Calculated properties

r²SCAN on r²SCAN+rVV10 geometries gives reacted SOCl2 (split into OS (on Ru) and 2 × Cl (on Ru)) on clean Ru(0001) surface (coverage 0.99 × 10¹⁴ cm⁻²) (remark: other products may be lower) a surface work function in the presence of the adsorbate of 5.16 eV.

r²SCAN on r²SCAN+rVV10 geometries gives intact adsorbed TiCl4 on bare Mo(110) (coverage 0.89 per nm²) (remark: partly dissociated, with a bond stretched by over 18%; at best metastable, as a reacted form is lower) a surface work function in the presence of the adsorbate of 4.37 eV.

r²SCAN on r²SCAN+rVV10 geometries predicts that intact adsorbed SiMe3(NMe2) on bare Ir(111) (coverage 0.98 per nm²) has a surface work function in the presence of the adsorbate of 3.98 eV.

r²SCAN on r²SCAN+rVV10 geometries gives intact adsorbed benzaldehyde on clean Cu(111) surface (coverage 1.14 × 10¹⁴ cm⁻²) a surface work function in the presence of the adsorbate of 3.92 eV.

r²SCAN on r²SCAN+rVV10 geometries predicts that intact adsorbed NH2 on CoSi$_2$(111) (bare, Si-Co-Si termination) (coverage 0.91 × 10¹⁴ cm⁻²) has a surface work function in the presence of the adsorbate of 4.71 eV.